Simulation summary

## β-NaFeO2-type MgSiN₂, neutral magnesium-site vacancy (V(Mg)), 32-atom supercell, elemental reference states
PBEsol results
formation energy E_f: 6.37 eV